| compound | space group | system | theory | mean distance to the nearest neighbour [Å] | shortest distance from Fe to its first shell of neighbours [Å] | longest distance from Fe to its first shell of neighbours [Å] |
|---|---|---|---|---|---|---|
| VFe | Pm-3m | -1.5% (001) biaxial strain, out-of-plane dimension fixed | DFT (PBEsol) | 2.434 | 2.434 | 2.434 |